DFT results

HfSnS₂Se₂ (No. 164) (-1.5% biaxial strain in the (0001) plane, other dimensions held) was studied in r2SCAN+D3(BJ), where its E_strained − E_unstrained equals 5.892 meV/atom and its direction-averaged in-plane stress σip (positive for tension) equals -2.617 GPa. ZrSSe (No. 11) (+1.5% biaxial strain in the (100) plane) was studied in DFT-LDA, where its E_strained − E_unstrained equals 4.434 meV/atom and its direction-averaged in-plane stress σip (positive for tension) equals 2.122 GPa. NaCaLaBr6 (P3) (-2.25% biaxial strain in the (11-20) plane, other dimensions held) was studied in GGA-PBEsol, where its E_strained − E_unstrained equals 7.363 meV/atom and its direction-averaged in-plane stress σip (positive for tension) equals -2.046 GPa. Within GGA-PBEsol, YSc2InN4 (Pmm2) (+2% biaxial strain in the (010) plane, other dimensions held) is found to have an E_strained − E_unstrained of 12.51 meV/atom and a direction-averaged in-plane stress σip (positive for tension) of 7.930 GPa. Within CHGNet 0.3.0 (machine-learned potential), MnRh (Pm-3m) (+1.6% biaxial strain in the (110) plane) is found to have an E_strained − E_unstrained of 2.718 meV/atom and a direction-averaged in-plane stress σip (positive for tension) of 1.449 GPa. Within PET-OMAD-S (machine-learned potential), Mg₃Pt₂Au (No. 123) (+0.75% biaxial strain in the (110) plane) is found to have an E_strained − E_unstrained of 0.919 meV/atom and a direction-averaged in-plane stress σip (positive for tension) of 1.224 GPa. Within GGA-PBEsol, Ba₂LuPO₆ (No. 225) (+1.6% biaxial strain in the (001) plane, other dimensions held) is found to have an E_strained − E_unstrained of 7.556 meV/atom and a direction-averaged in-plane stress σip (positive for tension) of 5.835 GPa. MoSnO4 (P213) (+1.5% biaxial strain in the (001) plane) was studied in r2SCAN meta-GGA, where its E_strained − E_unstrained equals 0.964 meV/atom and its direction-averaged in-plane stress σip (positive for tension) equals 0.596 GPa. LiBiOSe (No. 129) (-2.25% biaxial strain in the (001) plane) was studied in SevenNet-l3i5+D3(BJ) (machine-learned potential), where its E_strained − E_unstrained equals 8.179 meV/atom and its direction-averaged in-plane stress σip (positive for tension) equals -3.388 GPa. Zn₄SeS₂Te (No. 82) (+2% biaxial strain in the (100) plane) was studied in Stillinger-Weber (force field), where its E_strained − E_unstrained equals 6.209 meV/atom and its direction-averaged in-plane stress σip (positive for tension) equals 2.139 GPa. TiGeO₄ (No. 119) (+1.2% biaxial strain in the (001) plane) was studied in rev-vdW-DF2, where its E_strained − E_unstrained equals 2.612 meV/atom and its direction-averaged in-plane stress σip (positive for tension) equals 3.022 GPa. δ-AuSn (No. 194) (+0.5% uniaxial strain along [11-20]) was studied in GGA-PBEsol (remark: doubtful: the k-mesh, or the interpolation on it, may be too coarse), where its E_strained − E_unstrained equals 0.013 meV/atom and its σ (uniaxial, tension positive) equals 0.117 GPa. Within PET-OMAD-S+D3(BJ) (machine-learned potential), In₅P₄Sb (No. 8) (+3% uniaxial strain along [100]) is found to have an E_strained − E_unstrained of 6.236 meV/atom and a σ (uniaxial, tension positive) of 2.590 GPa. FePt₂Ni (No. 123) (-2.25% uniaxial strain along [001], other dimensions held) was studied in EAM (force field), where its E_strained − E_unstrained equals 4.511 meV/atom and its σ (uniaxial, tension positive) equals -5.059 GPa. Within PBEsol+D4, ceria (CeO₂) (+1.5% shear strain between [001] and [110]) is found to have an E_strained − E_unstrained of 0.569 meV/atom and a shear stress component of 0.935 GPa. Ir3Ga2Al (P4/mmm) (+0.75% biaxial strain in the (001) plane) was studied in DFT-LDA, where its E_strained − E_unstrained equals 1.789 meV/atom and its direction-averaged in-plane stress σip (positive for tension) equals 2.654 GPa. Within PET-OMat-S (machine-learned potential), Bi₂O₂Se (bismuth oxyselenide) (No. 139) (+3.6% shear strain between [100] and [001]) is found to have an E_strained − E_unstrained of 0.712 meV/atom and a shear stress component of 0.354 GPa. MgZnO₂ (No. 31) (+1.6% biaxial strain in the (001) plane) was studied in r2SCAN+D4, where its E_strained − E_unstrained equals 2.587 meV/atom and its direction-averaged in-plane stress σip (positive for tension) equals 2.053 GPa. Within PET-OMAD-S (machine-learned potential), BeZnSTe (R3m) (+1.6% uniaxial strain along [0001], other dimensions held) is found to have an E_strained − E_unstrained of 2.239 meV/atom and a σ (uniaxial, tension positive) of 2.107 GPa. Within OFR2, monoclinic HfO2 (P21/c) (+1% uniaxial strain along [001]) is found to have an E_strained − E_unstrained of 0.647 meV/atom and a σ (uniaxial, tension positive) of 2.040 GPa. Within GGA-PBEsol, chalcopyrite MgSiP2 (I-42d) (-0.75% uniaxial strain along [001]) is found to have an E_strained − E_unstrained of 0.110 meV/atom and a σ (uniaxial, tension positive) of -0.220 GPa. Within DFT-LDA, CdAs₂ (cadmium diarsenide) (No. 98) (+1.6% uniaxial strain along [001], other dimensions held) is found to have an E_strained − E_unstrained of 1.641 meV/atom and a σ (uniaxial, tension positive) of 1.528 GPa. Within optB88-vdW, Sr6Bi3IBr2 (C2/m) (+3% biaxial strain in the (001) plane) is found to have an E_strained − E_unstrained of 9.564 meV/atom and a direction-averaged in-plane stress σip (positive for tension) of 1.240 GPa. Within PBEsol+D3(BJ), AlSb (aluminum antimonide) (No. 216) (-1% uniaxial strain along [110]) is found to have an E_strained − E_unstrained of 0.711 meV/atom and a σ (uniaxial, tension positive) of -0.813 GPa.